Simulation summary

## rock-salt MgO with 4 Be for Mg in 16 formula units, one quasi-random cell, (111) film at -1% biaxial strain, space group P1, pseudocubic axes a ≤ b ≤ c
LDA results
remark: not checked against measurements; for one orientation of the dopants; includes local shifts around the defects
mean polar displacement of Mg along a: 0.043 Å
mean polar displacement of Mg along b: 0.040 Å
mean polar displacement of Mg along c: 0.066 Å
ionic polarization from formal charges: 47.8 μC/cm²